Computed values

Compound & Symmetry & System & Method & Remark & Result \\
\hline
amorphous Si$_3$N$_4$ surface with 4.3 NH$_2$ nm⁻² and 4.3 NH nm⁻² & - & reaction [C6H4N3]* + Hf(NMe2)4 → NMe2* + [C6H4N3]Hf(NMe2)3 (Hf(NMe2)4 = tetrakis(dimethylamido)hafnium) at a full inhibitor layer of benzotriazole (bound by benzotriazole + NH2* → C6H4N3* + NH3; 3.4 per nm²), less one molecule per cell,, 1.16 nm² supercell & optB88-vdW//r2SCAN+rVV10 & not checked against measurements; from a constrained structure, not a true saddle; its edge-sharing tetrahedra may be unusually reactive; one patch of a glass that a learned potential made; the slab has a lower form; the top may be a constrained point on the way into the layer & TS energy relative to separated reactants 0.45 eV \\
unsupported 6-cation-layer (100) slab cleaved from ferroelectric o-Hf$_{0.5}$Zr$_{0.5}$O$_2$ (Pca21) & - & P$_s$ along c, interleaved Hf and Zr atomic layers, double-sided HCl adsorption, 2 per side per 26 Å² cell & HSE06 on r2SCAN+rVV10 geometries & not checked against measurements; sensitive to the arrangement of H; the k-mesh can miss a band edge & ionization potential (IP) on the positive-polarization side 8.35 eV; ionisation energy at the polarisation's negative face 8.59 eV; E$_{ea}$ (positively polarised face) 3.82 eV; electron affinity (EA) on the face with negative polarisation charge 4.07 eV; calculated bandgap energy (counting any surface states) 4.53 eV \\
m-HfO$_2$ & - & substitutional Na on the Hf site, total magnetization (μB): 3 for q = +2, 2 for q = +1 & DD-r2SCAN & the spin is unsure; the same atoms are lower as another defect; the host also self-traps holes; such values missed their lab check & vertical photoionisation energy for hole release from charge state +2 2.33 eV \\
α-cristobalite SiO$_2$(101) surface with 4.9 single silanol groups per nm² & - & C atom (in C12H29HfN3; bonded to 3 H and C; one of 6 alike) of the adsorbed product of the step O-Hf(NEt2)3* + H → O-Hf(NEt2)2(NEtCHMe)* + H2 (earlier: Hf(NEt2)4 binds at O-H and loses NEt2 as HNEt2), surface concentration Γ = 0.61 nm⁻² & r2SCAN+rVV10 & the product may have lower forms & C-H bond distance 1.09 Å; interatomic distance between bonded C atoms 1.52 Å; z coordinate relative to the highest non-hydrogen atom of the slab without adsorbate 1.5 Å \\
electron-impact ion-pair formation from gas-phase YO(OH) giving Y(OH)⁺ and O⁻ & - & - & ωB97M-V//ωB97X-D3(BJ) & not checked against measurements & 0 K thermochemical threshold energy 10.72 eV \\
gas-phase reaction MoF5I → MoF5 + I & - & - & a collision-limit estimate on CCSD(T)//PBE0-D3(BJ) & not checked against measurements & log10 of an upper bound on the high-pressure rate constant in s⁻¹ at 200 °C 11.3; log10 of an upper bound on the high-pressure rate constant in s⁻¹ at 300 °C 12.3; log10 of an upper bound on the high-pressure rate constant in s⁻¹ at 400 °C 13.0 \\
wurtzite Al0.67Sc0.33N with Ga on 50% of the cation sites & - & stress-free, one quasi-random Ga24Sc16Al8N48 cell & LDA & the same calculation in r2SCAN+rVV10 missed its lab check & electromechanical coupling factor kt² 13.0 % \\
amorphous phase of In-Ga-Zn-O with 10:1:1 cation stoichiometry & - & O atom (neighbours In at 2.10 Å (which has 5 O), In at 2.10 Å (5 O), In at 2.19 Å (6 O)), non-defective cell, melt-quench realization 2 & LAK ΔSCF on r2SCAN geometries & not checked against measurements; a learned potential made the glass & O 1s chemical shift in binding energy, referenced to the average of all O sites in the defect-free film -0.23 eV \\
Si–N bond cleavage in SiH$_3$–NHSiH$_3$ (cluster model of H-rich nitride or polysilazane) by HF in aqueous solution & - & associative pathway, 3 additional explicit waters, etchant concentration 1 mol/L & ωB97M-V/SMD//B3LYP-D4 & this method missed its lab check; the change with temperature is unreliable; ωB97M-V's Si-N barriers are far below those from measured etch rates & ΔG‡ at 80 °C (maximum rise in G from the reactants or any prior minimum) 66.9 kJ/mol; decadic logarithm of the Eyring–Polanyi rate per bond in s⁻¹ at 80 °C with etchant at 1 mol dm⁻³ 3.0 \\
gaseous C4H2 & - & name: butadiyne & ωB97M-V//ωB97X-D3(BJ) & the ion is at best metastable & adiabatic electron affinity -0.35 eV \\
a 3-atom Bi cluster on Ru(0001) & - & lowest form found, unreacted with the surface & r2SCAN+rVV10 & this method missed its lab check & binding energy per atom relative to isolated adatoms (positive = bound) 0.06 eV; ΔE for detaching one adatom to infinite separation on the surface 0.10 eV; average binding energy per atom of the supported cluster, free-atom reference (positive = bound) 4.36 eV \\
slab of Si(110) whose top-layer atoms are each capped with one H & - & etch step (*Si)(*SiH)2SiH + H2O(g) + H2O(g) → (*Si)(*SiH)SiH(OH) + *SiH2 + H2O(g) (H2O breaking the Si-Si chain bond, with a second H2O as the proton's relay), 1.25 nm² surface cell & HSE06-D3(BJ)//r2SCAN+rVV10 & its k-points omit Γ, so the gap may be too wide & calculated HOMO–LUMO gap of the thin slab before the step, including surface states 2.51 eV; E$_{HOMO}$ − E$_{vac}$ of the slab before reaction -5.54 eV; energy of the lowest unoccupied state of the initial slab, referenced to vacuum -3.03 eV; calculated gap between the highest occupied and lowest unoccupied levels of the thin slab at the TS, including surface states 2.29 eV; calculated HOMO–LUMO gap of the thin slab after the step (including surface states, any gaseous product removed) 2.49 eV; position of the slab's highest occupied electronic level after the step and loss of any gaseous product (vacuum level set to zero) -5.67 eV \\
Li adatom on free-standing 1H-MoSe$_2$ monolayer with a MoSe_3 vacancy cut from the upper face, one Mo removed with three of its Se neighbours & - & - & RPBE on r2SCAN+rVV10 geometries & not checked against measurements; leaving the opening costs more & through-sheet diffusion barrier from above, starting at the landing site 0.20 eV; activation energy for passing through the sheet from below, starting from the landing site 0.07 eV \\
orthorhombic NiSi & Pnma & H atoms dispersed at random in the lattice interstices, defect-to-lattice-site ratio 3.1:100 & GGA-PBEsol & - & density of states at the Fermi level 0.27 states/(eV atom) \\
the gas-phase reaction AlMe2(iPr) → AlHMe2 + propene & - & - & r2SCAN-D4//PBE0-D3(BJ) & the same calculation in ωB97M-V missed its lab check & enthalpy of activation at 298 K (one step) 104.8 kJ/mol \\
N on O's site in amorphous In-Ga oxide (In:Ga = 1:2) & - & at an O site originally bonded to Ga at 1.90 Å, Ga at 1.90 Å, Ga at 1.97 Å, In at 2.54 Å & HISS & a learned potential made the glass; not checked against measurements, and a related check on crystals missed; a single hole may be bound too weakly; one site in one model & donor level (0/+1) below E$_c$ 1.53 eV; acceptor level (-1/0) below E$_c$ 2.30 eV; donor level (0/+1) above E$_v$ 2.48 eV; acceptor level (-1/0) above E$_v$ 1.71 eV \\